Simulation summary

BiSbTe3 (space group P2/m), interstitial Ti, an ordered alloy | DD-RSH-CAM (remark: this charge state isn't settled) | distance from the Ti atom to its nearest neighbour, Te (charge +3) 2.81 Å | distance from the Ti atom to its nearest neighbour, Te (charge +2) 2.90 Å